First-principles data

Within LDA, Nb2CN (R-3m) is found to have a volume of 10.7 Å³ per atom. Within LDA, neutral Al on the Mo site (Al_Mo) in AlMoTi2 (Fm-3m, no. 225) (32-site supercell, all Δμ = 0 relative to the elemental phases) (remark: doubtful: it includes the strain energy of another functional's geometry) is found to have a formation energy of -0.82 eV. Within LDA, substitutional Sb on the Ge site (Sb_Ge) in ordered Ge0.25Si0.75 (P-4m2, no. 115) (substitution level 1/8) is found to have a computed widest gap near the Fermi level of 0.227 eV and a computed gap between filled and empty levels of 0.000 eV. The neutral O vacancy (V_O) (site 5 of 10) in kyanite (Al2SiO5) (P-1, no. 2) (cell size N_atoms = 32) was studied in HSE06@PBE, where its computed widest gap near the Fermi level equals 4.610 eV and its computed gap between filled and empty levels equals 4.610 eV. In experiments on undoped Al2SiO5 (kyanite, P-1), the band gap is 9.4 eV (300 K, normal-incidence specular reflectance). Within MS2, ordered InP0.5As0.5 (11-20) (R-3m, no. 166) (thickness t = 9.8 Å) is found to have a work function of 4.58 eV. ordered Hf0.5Zr0.5N (P4/mmm, no. 123) was studied in WC, where its density of states within about 0.2 eV of the Fermi level equals 0.319 states/eV per atom and its mean Fermi velocity equals 9.862 10⁵ m/s. Within LDA, ordered Sn0.5Ge0.25Si0.25O2 (C2, no. 5) (remark: doubtful: it includes the strain energy of another functional's geometry) is found to have a formation energy of -2.00 eV per atom. Within WC, a 2D sheet of Si3H (Cl substituted for the outermost H atoms) is found to have an ionization energy of 5.59 eV. anti-CdI2-type tantalum hemicarbide (10-10) (thickness t = 10.7 Å) was studied in GGA-PBEsol, where its surface energy equals 3.95 J/m². Ga substituting for Pb (7-fold site) in SrCa2MgPb2 (Pmn21) (25% Ga) was studied in HSEsol (remark: doubtful), where its net spin moment of the cell equals 0.167 μB and its largest spin moment on one atom equals 0.091 μB. Within GGA-PBE, the (010) face of Ta2O5 (tantala) (Pmmn, no. 59) (thickness t = 19.7 Å) is found to have a mean distance to the nearest neighbour of 1.926 Å, a distance between the film's outermost nuclei of 17.65 Å and a shortest distance between two atoms of 1.885 Å. Al2In4As5N (Cm, no. 8) was studied in GGA-PBE, where its energy of mixing from In2AlN3 and In2AlAs3 in the Cmc21 structure equals 54.12 meV/atom. The (101) surface of L10 FePt (P4/mmm) (10.9 Å film) was studied in GGA-PBEsol, where its mean distance to the nearest neighbour equals 2.619 Å, its distance between the film's outermost nuclei equals 8.666 Å and its shortest distance between two atoms equals 2.608 Å. Within PBE+D3, the (11-20) surface of wurtzite AlP (P63mc) (7.7 Å film) is found to have a computed smallest direct gap of 1.920 eV. Experimentally, bulk AlP (zincblende, F-43m) has a smallest direct gap of 3.62 eV (300 K, excitonic gap, photoluminescence). GaB2As3 (P3m1, no. 156) was studied in r²SCAN+D3(BJ) (remark: doubtful), where its computed widest gap near the Fermi level equals 0.461 eV and its computed gap between filled and empty levels equals 0.461 eV. Within GGA-PBE, the neutral N vacancy (V_N) in Ga3NO3 (R-3m, no. 166) (cell size N_atoms = 28) is found to have a mean outward shift of the defect site's first shell of neighbours of -0.004 Å and a largest shift of a host atom of 0.104 Å.